r²SCAN+rVV10 run on rhombohedral Hg5Se4S (No. 160) finished: shear modulus G = 12 GPa, elastic modulus (E) = 35 GPa
r2SCAN run on PrYAl6 (P-6m2) finished: incompressibility = 71 GPa